DFT results

r2SCAN run on P2 S1 Se1 Th2 in P4mm, SL with (m, n) = (1, 1) finished: calculated band-gap energy = 0.0 eV
PBEsol run on Ni1 Pd1 Si2 in P2₁/m finished: mean atomic volume = 13 A^3/atom
HSE06 run on Mn2 S2 Se1 Te1 in Pm, SL with (m, n) = (1, 1) finished: maximum spin magnetic moment on a single atom = 3.634 μB
PET-MAD-S 1.6 (machine-learned potential) run on Sc2TaVAl2As2 in Pm, 1 + 1 superlattice finished: mean atomic volume = 17 A^3/atom